{"compound": "baddeleyite-type HfO₂", "system": "calcium–zirconium defect pair (Ca_{Hf}–Zr_{Hf})", "method": "HSE06 hybrid DFT", "remark": "the host may rearrange around Ca_Hf–Zr_Hf(0)", "metastable (0/-1) defect level above the top of the valence band [eV]": 1.55, "metastable (0/-1) defect level below the bottom of the conduction band [eV]": 4.14}